First-principles data

With r2SCAN+rVV10, we obtain for the reaction aniline → NHPh* + H* (by N-H scission) on amorphous HfO2 surface with 6.7 F atoms per nm² (slab cell with a surface area of 1.19 nm²) (remark: one patch of a glass that a learned potential made; the slab has a lower form) a d(H–O) of the new bond in the product of 0.97 Å and a d(N–Hf) of the new bond in the product of 2.18 Å.
Calculations on the gas-phase reaction SiF3(OSiH3) → SiF3 + OSiH3 with a collision-limit estimate on ωB97M-V//PBE0-D3(BJ) (remark: not checked against measurements) yield an upper-limit estimate of log10(k∞ / s⁻¹) at T = 200 °C of -48.1, an upper-limit estimate of log10(k∞ / s⁻¹) at T = 300 °C of -36.5 and an upper-limit estimate of log10(k∞ / s⁻¹) at T = 400 °C of -28.3.
With HSE06 on r2SCAN geometries, we obtain for an O atom (bonded to 1 In and 3 Zn; to 1 In and 4 Zn without the defect; 3.73 Å from the defect) at an O vacancy holding one H (charge +1; as H on metal; the missing O was bonded to 2 In and 1 Ga; nearest metals In at 2.1 Å, In at 2.4 Å, Zn at 2.6 Å, Ga at 2.7 Å and Zn at 3.1 Å) in non-crystalline In–Ga–Zn oxide with [In]:[Ga]:[Zn] = 2:1:1 (remark: such values missed their lab check; a learned potential made the glass) an oxygen-17 quadrupolar coupling C_Q of 1.88 MHz.
With DD-PBE0 on HSE06 geometries, we obtain for the Al-Al pair (Al_Si–Al_Si) in low quartz (silicon dioxide) (charge -1, spin 1/2, about C1 symmetry, nucleus: Si with 4 O at 1.58 to 1.62 Å, 3.47 Å from the atom with the most spin) an atomic spin population (Voronoi partitioning) of 0.000 electrons.
Calculations on the vapor-phase conversion of Ru(CH2CHCHCH2)(CO)2 into Ru(CH2CHCHCH2)(SiH2Cl)Cl(CO)2 via SiH2Cl2 oxidative addition with transition-state theory with Eckart tunneling on ωB97M-V//ωB97X-D3(BJ) (remark: this method missed its lab check on rates; overstated, as the saddle lies below the reactants; may be far slower at low pressure) yield a log10(k∞/cm³ molecule⁻¹ s⁻¹) at 100 °C of -14.5, a log10(k∞/cm³ molecule⁻¹ s⁻¹) at 200 °C of -14.8, a log10(k∞/cm³ molecule⁻¹ s⁻¹) at 300 °C of -15.0 and a log10(k∞/cm³ molecule⁻¹ s⁻¹) at 400 °C of -15.1.
Calculations on substitutional Y_Al in the a-Al2O3-based stack between Mo(110) electrodes, O excess 6.2 nm⁻² (distance 2.4 Å to the electrode's outermost atomic plane, interface 1, bonds to 5 O, 8.9×10¹³ cm⁻²) with DFT-PBEsol (remark: one site in one model) yield a number of electrons donated to the metal gate by the defect, Bader partitioning of 0.07 and a Bader partial charge of Y of 2.04 e.
Calculations on the gas-phase dissociation Hf(OMe) → Hf + OCH3 with CCSD(T)//ωB97X-D3(BJ) (remark: not checked against measurements; an atom's spin-orbit lowering may be too small) yield a bond cleavage energy at 0 K of 5.33 eV.
Calculations on the reaction Y* + 3 F* + TMEDA(g) → Y vacancy + YF3(TMEDA)(g) (TMEDA = tetramethylethylenediamine) at a top Y atom (originally bonded to 8 F) on YF3(010) surface (A = 1.66 nm² per surface cell) with rev-vdW-DF2//r2SCAN+rVV10 (remark: not checked against measurements) yield a net reaction energy per atom removed of 3.46 eV.
Calculations on the gas-phase reaction HfEtCl3 → HfEtCl2 + Cl with CCSD(T)//PBE0-D3(BJ) (remark: not checked against measurements) yield a BDE_298 of 525.2 kJ mol⁻¹.
With transition-state theory on optB88-vdW//r2SCAN+rVV10, we obtain for bis(ethylbenzene)molybdenum adsorbed on bare Pt(111) (1.07 nm² cell) (remark: not checked against measurements; a structure isn't fully relaxed; crowded by its periodic images; its electronic state is in doubt; the adsorbed molecule has a nearly broken bond) an Ea(molecular desorption, 250 °C) in the Arrhenius rate law of 2.94 eV, a log10[k_des,mol (s⁻¹)] at 150 °C of -14.3, a log10[k_des,mol (s⁻¹)] at 250 °C of -7.5, a log10[k_des,mol (s⁻¹)] at 350 °C of -3.0 and a log10[k_des,mol (s⁻¹)] at 450 °C of 0.2.
Calculations on gaseous TaO(NH2) (name: amidooxotantalum) with ωB97X-D3(BJ) yield a net atomic charge of tantalum in the Hirshfeld scheme of 0.44 e, a net atomic charge of oxygen in the Hirshfeld scheme of -0.39 e and a net charge on the amido ligand from Hirshfeld population analysis of -0.05 e.
With r2SCAN+rVV10, we obtain for a wurtzite-type Al0.67Sc0.33N(0001) capacitor with Ta-terminated TaN(111) electrodes at zero bias (thickness: 8 cation planes, alloy ordering: zigzag chains of the minority cation, electrodes: B1 TaN strained to the film, model: abrupt, single-domain, interface: the one P points away from) (remark: not checked against measurements; the electrode is strained by up to 5.4%) an interfacial separation (outermost film cations to first electrode plane) of 2.53 Å, a vertical buckling in the electrode's terminating layer at the interface of 0.03 Å, a net Bader charge on the half of the electrode adjacent to the interface of 3.77 e/nm², a mean Bader charge on the outermost nitrogen atoms of the film of -2.09 e and a maximum protrusion of film nitrogen beyond the film's outermost cations of 0.53 Å.